Simulation summary

Within PBEsol, orthorhombic CoZn(0 1 0) (#62) is found to have a surface energy per unit area of 1.63 J/m^2.
orthorhombic LaNdMn2As2Te2 (#25) was studied in r2SCAN+rVV10 (remark: 4f moments left out), where its maximum on-site magnetic moment equals 4.02 Bohr magnetons, its volume magnetization μ0M equals 0.00 T and its energy gain of the FM state over the most stable alternative spin configuration equals -367 meV per magnetic atom.